First-principles data

Rb3ErTm2Te6 in C2/m / r2SCAN+rVV10 shifted to the HSE06 gap / refractive index at 589 nm (perpendicular to the ab plane) 2.55 / refractive index at 589 nm (along b) 2.80 / refractive index at 589 nm (along a) 2.80
Mn2PuO6 in Pnnm / r2SCAN+U shifted to the HSE06 gap / refractive index at 589 nm (along a) 2.25 / refractive index at 589 nm (along b) 3.28 / refractive index at 589 nm (along c) 2.87
C5H5CoN7O2 in P2_1/c, no. 14 / r2SCAN+rVV10 shifted to the HSE06 gap / refractive index at 589 nm (at 9° from a) 1.62 / refractive index at 589 nm (nearly perpendicular to the ab plane) 1.97 / refractive index at 589 nm (along b) 2.04
Ac(NO3)(OH)2 in P2_1, no. 4 / r2SCAN+rVV10 shifted to the HSE06 gap / refractive index at 589 nm (nearly perpendicular to the bc plane) 1.68 / refractive index at 589 nm (along b) 1.77 / refractive index at 589 nm (at 6° from c) 1.83
Ba3Sb2O8 in R-3m, no. 166 / r2SCAN shifted to the HSE06 gap / refractive index at 589 nm (across c) 1.87 / refractive index at 589 nm (along c) 1.90
Ag3SbO4 in P4_122, no. 91 / r2SCAN shifted to the HSE06 gap / refractive index at 589 nm (across c) 2.55 / refractive index at 589 nm (along c) 2.68
V2Fe3Ge2 in R3m / r2SCAN shifted to the HSE06 gap / refractive index at 589 nm (across c) 7.15 / refractive index at 589 nm (along c) 6.16
HgPoCl in C2/m / r2SCAN shifted to the HSE06 gap + SOC / refractive index at 589 nm (along b) 2.91 / refractive index at 589 nm (at 36° from c) 2.55 / refractive index at 589 nm (at 42° from a) 3.57
MnGa2I4Br4 in C2/m / r2SCAN+U+rVV10 shifted to the HSE06 gap / refractive index at 589 nm (along b) 1.94 / refractive index at 589 nm (at 36° from a) 2.09 / refractive index at 589 nm (at 38° from c) 2.14
Rb2AgPS4 in P-1, no. 2 / r2SCAN+rVV10 shifted to the HSE06 gap / refractive index at 589 nm (at 15° from b) 2.07 / refractive index at 589 nm (at 19° from c) 2.15 / refractive index at 589 nm (at 12° from a) 2.16
MgAsSe3 in R-3 / r2SCAN+rVV10 shifted to the HSE06 gap / refractive index at 589 nm (across c) 3.19 / refractive index at 589 nm (along c) 2.66
LiFePtO4 in Imma, no. 74 / r2SCAN+U shifted to the HSE06 gap / refractive index at 589 nm (along a) 2.28 / refractive index at 589 nm (along b) 2.40 / refractive index at 589 nm (along c) 2.31
C12H16ClN3O2S in P-1, no. 2 / r2SCAN+rVV10 shifted to the HSE06 gap / refractive index at 589 nm (at 21° from b) 1.55 / refractive index at 589 nm (at 26° from a) 1.91 / refractive index at 589 nm (at 33° from c) 2.04
ZnVP2O7 in P2_1/c, no. 14 / r2SCAN+U shifted to the HSE06 gap / refractive index at 589 nm (at 39° from c) 1.71 / refractive index at 589 nm (at 16° from a) 1.73 / refractive index at 589 nm (along b) 1.74
SrSn3Te4 in Cmmm, no. 65 / r2SCAN+rVV10 shifted to the HSE06 gap / refractive index at 589 nm (along a) 4.99 / refractive index at 589 nm (along b) 4.25 / refractive index at 589 nm (along c) 5.22
Sr2YBiO6 in R-3 / r2SCAN shifted to the HSE06 gap / refractive index at 589 nm (across c) 2.02 / refractive index at 589 nm (along c) 2.00